KAg2FeV2O8 [P-3] / r2SCAN+U / electron density of states mass: 7.4 m_e / effective density of conduction states at 300 K: 5e+20 per cm³ / distance to the next conduction band of its spin: 0.05 eV / hole mass: 5.3 m_e / hole density of states mass: 7.7 m_e / effective density of valence states at 300 K: 5.3e+20 per cm³
MgFe3Cr2V(PO4)6 [P1] / r2SCAN+U / electron density of states mass: 12 m_e / effective density of conduction states at 300 K: 1e+21 per cm³ / distance to the next conduction band of its spin: 0.13 eV / distance to the conduction bottom of the other spin: 0.16 eV / hole mass: 17 m_e / hole density of states mass: 8.0 m_e
holmium aluminum carbide HoAl3C3 [P63/mmc] / DFT-r2SCAN / electron density of states mass: 0.83 m_e / effective density of conduction states at 300 K: 1.9e+19 per cm³ / distance to the next conduction band: 0.17 eV / hole mass: 0.36 m_e / hole density of states mass: 0.52 m_e / effective density of valence states at 300 K: 9.5e+18 per cm³
C10H13ClN4O5S2 [P-1] / r2SCAN+rVV10 / electron density of states mass: 7.3 m_e / effective density of conduction states at 300 K: 5e+20 per cm³ / distance to the next conduction band: 0.00 eV / hole mass: 25 m_e / hole density of states mass: 15 m_e / effective density of valence states at 300 K: 1.4e+21 per cm³
rubidium sodium tungsten oxide Rb3NaW2O8 [P-3m1] / DFT-r2SCAN / electron density of states mass: 0.61 m_e / effective density of conduction states at 300 K: 1.2e+19 per cm³ / distance to the next conduction band: 0.14 eV / hole mass: 7.1 m_e / hole density of states mass: 16 m_e / effective density of valence states at 300 K: 1.6e+21 per cm³
Fr2NaLuBr6 [Fm-3m] / r2SCAN+rVV10 / electron density of states mass: 4.0 m_e / effective density of conduction states at 300 K: 2e+20 per cm³ / distance to the next conduction band: 0.00 eV / hole mass: 1.9 m_e / hole density of states mass: 7.3 m_e / effective density of valence states at 300 K: 4.9e+20 per cm³
Cs3Mo2O6F3 [P63/mmc] / DFT-r2SCAN / electron density of states mass: 19 m_e / effective density of conduction states at 300 K: 2e+21 per cm³ / distance to the next conduction band: 0.00 eV / hole mass: 8.8 m_e / hole density of states mass: 6.8 m_e / effective density of valence states at 300 K: 4.5e+20 per cm³
C12H8Ag2FeN8 [C2/c] / r2SCAN+rVV10 / electron density of states mass: 7.5 m_e / effective density of conduction states at 300 K: 5.1e+20 per cm³ / distance to the next conduction band: 0.00 eV / hole mass: 8.8 m_e / hole density of states mass: 8.7 m_e / effective density of valence states at 300 K: 6.4e+20 per cm³
potassium barium niobium sulfide KBaNbS4 [Pnma] / r2SCAN+rVV10 / electron density of states mass: 3.1 m_e / effective density of conduction states at 300 K: 1.3e+20 per cm³ / distance to the next conduction band: 0.00 eV / hole mass: 1.2 m_e / hole density of states mass: 1.4 m_e / effective density of valence states at 300 K: 4.1e+19 per cm³
C10H20N2O6 [P21/c] / r2SCAN+rVV10 / electron density of states mass: 20 m_e / effective density of conduction states at 300 K: 2.3e+21 per cm³ / distance to the next conduction band: 0.00 eV / hole density of states mass: 26 m_e / effective density of valence states at 300 K: 3.3e+21 per cm³ / distance to the next valence band: 0.00 eV
vanadium molybdenum fluoride VMoF6 [R-3] / r2SCAN+U / electron density of states mass: 13 m_e / effective density of conduction states at 300 K: 1.2e+21 per cm³ / distance to the next conduction band of its spin: 1.66 eV / distance to the conduction bottom of the other spin: 1.29 eV / hole mass: 6.8 m_e / hole density of states mass: 13 m_e
K3Tl3AgBr8 [C2/m] / r2SCAN+rVV10 / electron density of states mass: 5.9 m_e / effective density of conduction states at 300 K: 3.6e+20 per cm³ / distance to the next conduction band of its spin: 3.63 eV / hole mass: 2.0 m_e / hole density of states mass: 2.0 m_e / effective density of valence states at 300 K: 7.1e+19 per cm³
barium lead osmium oxide BaPbOsO6 [P312] / DFT-r2SCAN / electron density of states mass: 6.8 m_e / effective density of conduction states at 300 K: 4.4e+20 per cm³ / distance to the next conduction band: 0.00 eV / hole mass: 1.7 m_e / hole density of states mass: 3.7 m_e / effective density of valence states at 300 K: 1.8e+20 per cm³
vanadium(V) fluoride [Pnma] / r2SCAN+rVV10 / electron density of states mass: 9.5 m_e / effective density of conduction states at 300 K: 7.3e+20 per cm³ / distance to the next conduction band: 0.00 eV / hole mass: 17 m_e / hole density of states mass: 18 m_e / effective density of valence states at 300 K: 1.8e+21 per cm³
RbZnP3O9 [R32] / DFT-r2SCAN / electron density of states mass: 0.53 m_e / effective density of conduction states at 300 K: 9.6e+18 per cm³ / distance to the next conduction band: 2.45 eV / hole mass: 6.6 m_e / hole density of states mass: 12 m_e / effective density of valence states at 300 K: 1.1e+21 per cm³
MnAsO2At [P21/m] / DFT-r2SCAN / electron density of states mass: 6.0 m_e / effective density of conduction states at 300 K: 3.7e+20 per cm³ / distance to the next conduction band of its spin: 0.03 eV / hole mass: 0.73 m_e / hole density of states mass: 1.4 m_e / effective density of valence states at 300 K: 4.1e+19 per cm³